Relaxed structures from a DFT study of Al(CH3)Cl2 adsorbed on Al/Co-terminated CoAl(110) precovered with 13.2 Al per nm²

They can include metastable forms and reference structures, such as a clean host or a free molecule. Learned potentials proposed many of the starting structures, and made any amorphous part.

A slab (Al45CCl2Co32H3), relaxed in rev-vdW-DF2 with the first 32 atoms held:
83
Lattice="9.8332 0 0 -3.2777 9.2708 0 0 0 25" pbc="T T F"
Al 0 0 6
Co 2.458 0 6
Al 4.917 0 6
Co 7.375 0 6
Co -0.819 2.318 6
Al 1.639 2.318 6
Co 4.097 2.318 6
Al 6.555 2.318 6
Al -1.639 4.635 6
Co 0.819 4.635 6
Al 3.278 4.635 6
Co 5.736 4.635 6
Co -2.458 6.953 6
Al 0 6.953 6
Co 2.458 6.953 6
Al 4.917 6.953 6
Co 0.819 1.159 8.007
Al 3.278 1.159 8.007
Co 5.736 1.159 8.007
Al 8.194 1.159 8.007
Al 0 3.477 8.007
Co 2.458 3.477 8.007
Al 4.917 3.477 8.007
Co 7.375 3.477 8.007
Co -0.819 5.794 8.007
Al 1.639 5.794 8.007
Co 4.097 5.794 8.007
Al 6.555 5.794 8.007
Al -1.639 8.112 8.007
Co 0.819 8.112 8.007
Al 3.278 8.112 8.007
Co 5.736 8.112 8.007
Co 2.452 0 10.015
Al 9.83 0.002 10.009
Co -0.818 2.321 9.985
Al 1.646 2.326 10.023
Co 4.104 2.317 10.015
Al 6.558 2.316 10.009
Al -1.633 4.645 10.023
Co 0.826 4.645 9.997
Al 3.288 4.628 10.043
Co 5.738 4.63 10.015
Co 2.451 6.944 9.997
Al 4.911 6.944 10.024
Co -2.461 6.959 10.016
Al -0.011 6.961 10.043
Al 1.632 9.262 10.023
Co 4.095 9.268 9.985
Co 0.805 1.167 12.045
Al 3.278 1.159 11.986
Co 5.751 1.151 12.047
Al 8.194 1.159 11.993
Al 0.006 3.485 11.954
Al 4.926 3.469 12.026
Co 7.387 3.466 12.044
Al 1.639 5.795 11.959
Al 6.555 5.795 11.986
Al -1.649 8.119 12.026
Al 3.271 8.103 11.952
Co 5.723 8.124 12.048
Co 2.479 3.46 12.143
Co -0.842 5.808 12.143
Co 4.119 5.78 12.146
Co 0.798 8.129 12.145
Al 1.443 2.343 14.028
Al 6.643 2.256 14.05
Al -1.551 4.46 14.027
Al 4.818 7.135 14.032
Al 1.842 9.24 14.031
Al 9.745 0.063 14.05
Al 2.811 4.961 14.189
Al 0.461 6.623 14.188
Al 3.987 2.47 14.574
Al 5.548 4.692 14.568
Al -2.279 6.901 14.574
Al -0.705 9.114 14.569
Cl -0.039 3.425 15.629
Cl 3.313 8.164 15.616
Al 8.23 1.21 15.845
C 8.241 1.221 17.814
H 7.7 0.355 18.222
H 9.273 1.19 18.198
H 7.764 2.135 18.203

A slab (Al45CCl2Co32H3), relaxed in rev-vdW-DF2 with the first 32 atoms held:
83
Lattice="9.8332 0 0 -3.2777 9.2708 0 0 0 25" pbc="T T F"
Al 0 0 6
Co 2.458 0 6
Al 4.917 0 6
Co 7.375 0 6
Co -0.819 2.318 6
Al 1.639 2.318 6
Co 4.097 2.318 6
Al 6.555 2.318 6
Al -1.639 4.635 6
Co 0.819 4.635 6
Al 3.278 4.635 6
Co 5.736 4.635 6
Co -2.458 6.953 6
Al 0 6.953 6
Co 2.458 6.953 6
Al 4.917 6.953 6
Co 0.819 1.159 8.007
Al 3.278 1.159 8.007
Co 5.736 1.159 8.007
Al 8.194 1.159 8.007
Al 0 3.477 8.007
Co 2.458 3.477 8.007
Al 4.917 3.477 8.007
Co 7.375 3.477 8.007
Co -0.819 5.794 8.007
Al 1.639 5.794 8.007
Co 4.097 5.794 8.007
Al 6.555 5.794 8.007
Al -1.639 8.112 8.007
Co 0.819 8.112 8.007
Al 3.278 8.112 8.007
Co 5.736 8.112 8.007
Al 4.913 0.011 10.049
Co 7.374 0.003 9.991
Al 1.628 2.305 10.021
Co 4.088 2.33 9.997
Al 6.541 2.315 10.031
Co 9.013 2.303 10.003
Al -1.635 4.623 10.016
Co 0.826 4.632 10.004
Al 3.28 4.649 10.008
Co 5.737 4.639 10.001
Co -2.443 6.938 9.998
Al 0.016 6.956 10.028
Co 2.457 6.966 10
Al 4.933 6.958 10.03
Al -3.272 9.255 10.044
Co -0.818 9.264 10.012
Al 8.19 1.135 11.948
Al 3.287 8.133 11.941
Al 3.296 1.185 11.957
Al 0.003 3.437 11.997
Co 2.442 3.493 12.023
Al 4.919 3.497 11.994
Co -0.764 5.75 12.039
Al 1.657 5.82 12.006
Co 4.101 5.805 12.049
Al 6.561 5.779 12.006
Al -1.65 8.063 11.965
Co 7.371 3.467 12.059
Co 5.773 8.073 12.134
Co 0.858 1.113 12.171
Co 5.704 1.206 12.16
Co 0.785 8.141 12.21
Al 1.66 2.45 14.025
Al -1.591 4.617 13.991
Al 3.214 4.691 13.981
Al -0.025 6.815 14.073
Al 9.319 0.324 14.179
Al 7.132 2.066 14.194
Al 4.391 7.222 14.164
Al 2.182 8.935 14.194
Al 2.417 -0.001 14.333
Al 4.416 2.112 14.433
Al 5.76 4.624 14.543
Al 7.051 7.133 14.453
Cl 0.644 3.062 16.056
Al 2.211 4.833 16.307
Cl 0.636 6.532 16.356
C 2.961 4.718 18.108
H 3.59 3.82 18.217
H 3.591 5.596 18.32
H 2.171 4.675 18.874

A slab (Al45CCl2Co32H3), relaxed in rev-vdW-DF2 with the first 32 atoms held:
83
Lattice="9.8332 0 0 -3.2777 9.2708 0 0 0 25" pbc="T T F"
Al 0 0 6
Co 2.458 0 6
Al 4.917 0 6
Co 7.375 0 6
Co -0.819 2.318 6
Al 1.639 2.318 6
Co 4.097 2.318 6
Al 6.555 2.318 6
Al -1.639 4.635 6
Co 0.819 4.635 6
Al 3.278 4.635 6
Co 5.736 4.635 6
Co -2.458 6.953 6
Al 0 6.953 6
Co 2.458 6.953 6
Al 4.917 6.953 6
Co 0.819 1.159 8.007
Al 3.278 1.159 8.007
Co 5.736 1.159 8.007
Al 8.194 1.159 8.007
Al 0 3.477 8.007
Co 2.458 3.477 8.007
Al 4.917 3.477 8.007
Co 7.375 3.477 8.007
Co -0.819 5.794 8.007
Al 1.639 5.794 8.007
Co 4.097 5.794 8.007
Al 6.555 5.794 8.007
Al -1.639 8.112 8.007
Co 0.819 8.112 8.007
Al 3.278 8.112 8.007
Co 5.736 8.112 8.007
Co 2.444 0.004 9.997
Al 4.905 -0.001 10.049
Co -0.814 2.313 10.003
Al 1.647 2.332 10.021
Co 4.104 2.318 10.013
Al 6.558 2.301 10.028
Al -1.625 4.636 10.016
Co 0.833 4.64 10.003
Al 3.294 4.636 10.044
Co 5.756 4.627 9.998
Al 4.917 6.936 10.029
Al -0.002 6.968 10.031
Co 2.455 6.953 9.991
Co 7.372 6.951 10.001
Co 4.085 9.268 10
Al 6.543 9.264 10.008
Al 1.66 5.806 11.948
Al 3.261 8.097 11.941
Al 3.259 1.133 11.957
Al 8.176 1.133 12.006
Co 0.798 1.168 12.022
Co 7.435 3.439 12.039
Al 0.039 3.487 11.996
Al 4.96 3.504 11.965
Al 6.572 5.795 12.007
Al -1.658 8.102 11.995
Co 5.726 8.106 12.047
Co -0.811 5.8 12.058
Co 4.147 5.773 12.133
Co 5.696 1.182 12.211
Co 2.515 3.455 12.173
Co 0.764 8.126 12.159
Al 9.76 0.038 13.98
Al 1.519 2.253 14.025
Al -1.607 4.598 13.99
Al 6.676 2.389 14.074
Al 2.8 5.015 14.181
Al 0.43 6.494 14.194
Al 4.488 7.36 14.163
Al 2.136 8.87 14.194
Al 4.081 2.361 14.333
Al -0.519 9.038 14.434
Al 5.458 4.883 14.455
Al -2.436 6.934 14.55
Cl 0.6 3.009 16.051
Al 9.285 0.938 16.304
Cl 7.16 1.859 16.356
C 9.657 0.282 18.106
H -2.396 9.264 18.207
H 5.766 8.666 18.332
H 9.44 1.049 18.866

A slab (Al45CCl2Co32H3), relaxed in rev-vdW-DF2 with the first 32 atoms held:
83
Lattice="9.8332 0 0 -3.2777 9.2708 0 0 0 25" pbc="T T F"
Al 0 0 6
Co 2.458 0 6
Al 4.917 0 6
Co 7.375 0 6
Co -0.819 2.318 6
Al 1.639 2.318 6
Co 4.097 2.318 6
Al 6.555 2.318 6
Al -1.639 4.635 6
Co 0.819 4.635 6
Al 3.278 4.635 6
Co 5.736 4.635 6
Co -2.458 6.953 6
Al 0 6.953 6
Co 2.458 6.953 6
Al 4.917 6.953 6
Co 0.819 1.159 8.007
Al 3.278 1.159 8.007
Co 5.736 1.159 8.007
Al 8.194 1.159 8.007
Al 0 3.477 8.007
Co 2.458 3.477 8.007
Al 4.917 3.477 8.007
Co 7.375 3.477 8.007
Co -0.819 5.794 8.007
Al 1.639 5.794 8.007
Co 4.097 5.794 8.007
Al 6.555 5.794 8.007
Al -1.639 8.112 8.007
Co 0.819 8.112 8.007
Al 3.278 8.112 8.007
Co 5.736 8.112 8.007
Co 2.452 0 10.015
Al 9.83 0.002 10.009
Co -0.817 2.321 9.985
Al 1.646 2.326 10.023
Co 4.104 2.317 10.016
Al 6.558 2.316 10.009
Al -1.633 4.645 10.023
Co 0.826 4.645 9.997
Al 3.289 4.628 10.043
Co 5.738 4.63 10.015
Co 2.452 6.944 9.997
Al 4.911 6.944 10.023
Co -2.461 6.959 10.016
Al -0.01 6.961 10.043
Al 1.632 9.262 10.024
Co 4.095 9.268 9.985
Co 0.805 1.167 12.044
Al 3.278 1.159 11.986
Co 5.751 1.151 12.048
Al 8.194 1.159 11.992
Al 0.006 3.485 11.954
Al 4.927 3.47 12.026
Co 7.388 3.466 12.044
Al 1.639 5.795 11.959
Al 6.555 5.795 11.986
Al -1.649 8.119 12.026
Al 3.272 8.103 11.952
Co 5.723 8.124 12.047
Co 2.479 3.46 12.142
Co -0.842 5.808 12.143
Co 4.12 5.78 12.145
Co 0.798 8.129 12.146
Al 1.445 2.342 14.027
Al 6.644 2.256 14.05
Al -1.55 4.46 14.028
Al 4.819 7.135 14.032
Al 1.844 9.239 14.033
Al 9.745 0.063 14.051
Al 2.812 4.96 14.188
Al 0.462 6.621 14.189
Al 3.989 2.469 14.575
Al 5.55 4.691 14.569
Al -2.278 6.9 14.574
Al -0.704 9.112 14.568
Cl -0.034 3.423 15.63
Cl 3.315 8.163 15.616
Al 8.236 1.219 15.845
C 8.235 1.234 17.815
H 7.572 0.456 18.221
H 9.248 1.057 18.209
H 7.892 2.208 18.194

A slab (Al44Co32), relaxed in rev-vdW-DF2 with the first 32 atoms held:
76
Lattice="9.8332 0 0 -3.2777 9.2708 0 0 0 25" pbc="T T F"
Al 0 0 6
Co 2.458 0 6
Al 4.917 0 6
Co 7.375 0 6
Co -0.819 2.318 6
Al 1.639 2.318 6
Co 4.097 2.318 6
Al 6.555 2.318 6
Al -1.639 4.635 6
Co 0.819 4.635 6
Al 3.278 4.635 6
Co 5.736 4.635 6
Co -2.458 6.953 6
Al 0 6.953 6
Co 2.458 6.953 6
Al 4.917 6.953 6
Co 0.819 1.159 8.007
Al 3.278 1.159 8.007
Co 5.736 1.159 8.007
Al 8.194 1.159 8.007
Al 0 3.477 8.007
Co 2.458 3.477 8.007
Al 4.917 3.477 8.007
Co 7.375 3.477 8.007
Co -0.819 5.794 8.007
Al 1.639 5.794 8.007
Co 4.097 5.794 8.007
Al 6.555 5.794 8.007
Al -1.639 8.112 8.007
Co 0.819 8.112 8.007
Al 3.278 8.112 8.007
Co 5.736 8.112 8.007
Co 2.455 0.001 9.999
Al 9.83 0.002 10.014
Co -0.819 2.319 9.996
Al 1.65 2.325 10.028
Co 4.1 2.316 9.999
Al 6.558 2.316 10.014
Al -1.636 4.649 10.028
Co 0.824 4.642 9.999
Co 5.739 4.633 9.999
Co 2.454 6.947 9.999
Al 4.913 6.94 10.028
Co 7.372 6.956 9.999
Al 1.627 9.264 10.028
Co 4.096 9.269 9.996
Al 3.286 4.63 10.052
Al -0.008 6.959 10.052
Co 0.812 1.162 12.036
Al 3.277 1.159 11.991
Co 5.743 1.156 12.036
Al 8.194 1.159 12.022
Al 0.009 3.49 11.956
Al 4.919 3.474 11.994
Co 7.38 3.47 12.036
Al 1.639 5.795 11.963
Al 6.556 5.794 11.991
Al -1.642 8.114 11.994
Al 3.268 8.099 11.955
Co 5.731 8.118 12.037
Co 2.479 3.451 12.141
Co -0.851 5.805 12.141
Co 4.129 5.783 12.142
Co 0.798 8.139 12.141
Al 9.829 0.004 14.041
Al 6.56 2.315 14.041
Al 1.149 2.503 14.155
Al -1.303 4.237 14.154
Al 2.766 4.997 14.216
Al 0.51 6.592 14.215
Al 4.575 7.356 14.156
Al 2.131 9.084 14.156
Al 3.869 2.451 14.412
Al 5.532 4.808 14.409
Al -2.257 6.783 14.412
Al -0.59 9.137 14.409
